Computed values

tetragonal ScAg2O4 (I41/a, No. 88), +0.75% [001] uniaxial strain by r2SCAN meta-GGA (remark: doubtful: the average over energy may be far from the value at the Fermi level itself, and can even change the other way) => electronic density of states near the Fermi level (within about 0.4 eV) 0.508 states/eV per atom
tetragonal Rh5Pt (P4/mmm, No. 123), in the unit cell of Rh5Co by HSE03 => electronic density of states near the Fermi level (within about 0.4 eV) 0.995 states/eV per atom
tetragonal Mo2Co5NiAl4 (I4/mmm, No. 139) by HSE06 hybrid DFT => electronic density of states near the Fermi level (within about 0.4 eV) 0.307 states/eV per atom
TaVN2 (P-3m1) by LAK => electronic density of states near the Fermi level (within about 0.4 eV) 0.434 states/eV per atom